compound; symmetry; system; theory; remark; result
gadolinium manganese vanadium oxide GdMn3V4O12; Im-3; -; Boltzmann equation in the hybrid HSE06; without scattering by spins; "ratio of κL along the most conductive direction to that along the least conductive at 300 K (Boltzmann transport, HSE06) 1.00; HSE06 Boltzmann-transport lattice thermal conductivity κl along the poorest-conducting direction at 300 K 4.15 W m-1 K-1; mean phonon thermal conductivity at 300 K from Boltzmann transport with the HSE06 hybrid functional 4.15 W m-1 K-1"
strontium nickel arsenide SrNi5As3; Cmcm; gap: HSE06; Meep, on r2SCAN; -; "reticle-induced offset in best focus between two pitches 6.1 nm; contrast for dense lines and spaces on the mask 98.5 %"
bismuth aluminum sulfide BiAl2S4; P4/nnc; -; r2SCANh; -; heat of formation -1.05 eV/atom
lanthanum thorium sulfide La2ThS5; Pnma; -; r2SCAN meta-GGA; -; heat of formation -2.48 eV/atom